Simulation summary

When NbW (Cmmm) is calculated with DFT-PBE, the atomic volume is 16.9 Å^3/atom.